a C dangling bond (backed by three Si, a C adatom over a second-layer C) with added Cl near the interface of SiO2 on the polar faces of 4H-SiC, 0.4 Å into the amorphous SiO2 from interface 1, the Si face, (0001), of 4H-SiC against SiO2 by HISS (remark: one site in one model; shallow levels aren't counted; a lower structure may be missing; the passivant also bonds to other atoms; the defect moves or rebonds away from this site) -> stable charge with the Fermi level at the VBM of 4H-SiC 2 e, stable charge with the Fermi level at the CBM of 4H-SiC 0.00 e